First-principles data

With HSE06, we obtain for a Tc dopant on an In site in bixbyite indium sesquioxide (charge +3, spin 1/2, on the In site with 6 O at a mean 2.19 Å, about C2 symmetry, nucleus: In with 5 O at 2.08 to 2.20 Å, 3.48 Å from the atom with the most spin, mean of 2 alike) a net spin within the atom's Voronoi cell of 0.001 electrons, a s-projected spin magnetization within the atom's PAW sphere of 0.001 electrons and an integrated p spin density inside the atomic PAW sphere of 0.001 electrons.
Calculations on the etch step (*As)2(*AsH)GaBr → the surface without it + GaBr(g) (GaBr leaving; once the site has reacted with 1 HBr) on pristine GaAs(110) (lateral cell size: 1.35 nm²) with HSE06-D3(BJ)//r2SCAN+rVV10 (remark: not checked against measurements; a spin crossing wasn't calculated; a structure isn't fully relaxed; it's only for a move to another site; its electronic state is in doubt; the saddle may be that of another motion) yield a reaction barrier of 2.85 eV and a reverse barrier from the adsorbed products of 1.01 eV.
Calculations on the band of the bend of CH bonded to two C and Ru (mixed with the C-C stretch of CH bonded to two C and Ru; the 4th highest in wavenumber of 7 such; one mode per cell) at the reacting site after the step C5H5* → C5H4* + H* (earlier: Cp is adsorbed alone) on bare Ru(0001) (1.0 nm² cell) with r2SCAN+rVV10 (remark: not checked against measurements; the product may have lower forms) yield an infrared intensity per cell for polarization perpendicular to the surface of 0.0 km/mol.
With r2SCAN+rVV10, we obtain for the etch step F2(g) → F (on the site's neighbour Si) + F (on the site's own Si), with the surface's Si-Si (the named bond) parted (the first reaction of F2 near the Si-Si back bond of (*GeH)(*Si)2SiH) on Si0.5Ge0.5(100)-(2×1), with one H on each dimer atom (near the site: one Si that starts bonded to Si at 2.35, Si at 2.36, Si at 2.40 and Ge at 2.41 Å, 1.22 nm² cell) (remark: this method missed its lab check on barriers; another bond may react more easily; no saddle was found; one random arrangement of the alloy) a ΔE‡ relative to the initial state of the path of 0.00 eV.
Calculations on a free-standing (001) slab of tetragonal (P42/nmc) HfO2 with 6 cation layers (indices based on a 3.6 × 3.6 × 5.2 Å unit cell, F substituted for 1 O per 25 Å² on each face, 2 F per O removed) with PBEsol on r2SCAN+rVV10 geometries (remark: not checked against measurements; the film left that phase as it relaxed, and what it became depends on the search; the bare film is only metastable) yield a reaction energy ΔEr of the pristine film with HF, releasing H2O, per O replaced by 2 F (negative if favourable) of -2.819 eV.
With r2SCAN ΔSCF on r2SCAN+rVV10 geometries, we obtain for a Cl atom (bonded to Ta; Cl-Ta 2.25 Å) of intact adsorbed TaCl5 on amorphous SiO2 with 4.1 Si-CH3 groups/nm² (adsorption density 0.69 nm⁻²) (remark: not checked against measurements; one small patch, and a learned potential made the glass) a ΔBE Cl 2p3/2 vs. gaseous TaCl5 reference averaged over 5 Cl atoms bonded to Ta of -1.08 eV, an initial-state term of the Cl 2p3/2 core-level binding-energy shift relative to Cl with an Ta neighbour in gaseous TaCl5, averaged over 5 such atoms of -0.40 eV and a final-state component of the Cl 2p3/2 core-level shift (CLS) vs. Cl bonded to Ta in gas-phase TaCl5, mean of 5 such atoms of -0.68 eV.
With PBE0-D3(BJ)/SMD//B3LYP-D4, we obtain for the splitting of the germanium model compound Ge(GeH3)(OH)2-GeH3 at the Ge-Ge bond by the OH⁻ anion in water (associative attack at 1 molar etchant, with 2 more water molecules included explicitly) (remark: this method missed its lab check) a free energy of the product complex with respect to the isolated reactants at 25 °C of -1.2 kJ/mol.
With r2SCAN+rVV10, we obtain for the band of the antisymmetric C-H stretch of CH3 bonded to N (the higher in wavenumber of 2 such; 2 modes per cell) at the reacting site after the step N-Hf(NH2)(NMe2)2* + NH3 → N-Hf(NH2)2(NMe2)* + HNMe2 (earlier: Hf(NMe2)4 binds at N-H and loses NMe2 as HNMe2, then NH3 replaces the grafted group's NMe2 with NH2, releasing HNMe2) on β-Si3N4(0001) with 6.0 NH2 and 6.0 NH per nm² (1.5 nm² cell) (remark: such values missed their lab check in r2SCAN+rVV10; the product may have lower forms) a harmonic band position averaged over modes with intensities as weights of 3065 cm-1, an anharmonic vibrational frequency in the Morse approximation of 2926 cm-1 and a harmonic wavenumber with deuterium substituted for hydrogen of 2264 cm-1.